{"formula": "CaAu4P2", "sg": "R-3m", "xc": "r²SCAN", "theoretical density [g/cm^3]": 11.09, "nearest-neighbor distance averaged over all atoms [Å]": 2.625, "cell length a [Å]": 4.424, "cell length c [Å]": 23.59, "average distance from the Au site to its first coordination shell [Å]": 2.849}
{"formula": "cubic intermetallic Mg3Lu", "sg": "Fm-3m, cubic", "xc": "GGA-PBEsol", "theoretical density [g/cm^3]": 4.432, "nearest-neighbor distance averaged over all atoms [Å]": 3.113, "cell length a [Å]": 7.189, "average of the 8 shortest interatomic distances from the Lu site [Å]": 3.113}